DFT results

crystal & system & method & remark & specific surface energy (mean of both faces, relative to the crystal and free HF and H2O at 0 K) [J/m²] & relative energy ΔE with the bulk m-phase (P21/c) and isolated HF and H$_2$O at 0 K as reference states [meV per cation] & parent bulk phase energy with the monoclinic (P21/c) bulk set to zero [meV per cation] & abs(E$_{vac}$(top face) − E$_{vac}$(bottom face)) [eV] \\
\hline
vacuum-separated HfO$_2$ (010) slab containing 6 cation planes and constructed from the antipolar orthorhombic structure (space group Pbca) & hkl in the 10.0 × 5.2 × 5.0 Å cell setting, O → 2 F substitution at a coverage of 2 per 50 Å² on each surface & PBEsol on r²SCAN+rVV10 geometries & not checked against measurements & 0.03 & 50.0 & 42.3 & 0.00 \\